Simulation summary

compound & space group & functional & remark & bulk over shear modulus & longitudinal sound speed [km/s] & transverse sound speed [km/s] & mean sound speed [km/s] & Debye temperature [K] & minimum lattice thermal conductivity [W/(m K)] \\
\hline
YMg4Co & Pmma & r²SCAN & metallic, and in good metals electrons carry most of the heat & 1.67 & 5.33 & 3.07 & 3.41 & 364 & 0.82 \\
α-NbO$_5$P & - & r²SCAN & - & 1.02 & 5.91 & 3.85 & 4.22 & 548 & 1.4 \\
La4B4Cl5 & C2/m & r²SCAN & metallic, and in good metals electrons carry most of the heat & 1.72 & 3.70 & 2.11 & 2.35 & 249 & 0.56 \\
La$_4$GeS$_3$ & I4/mmm, tetragonal & r2SCAN+rVV10 & metallic, and in good metals electrons carry most of the heat & 1.75 & 4.93 & 2.81 & 3.12 & 311 & 0.66 \\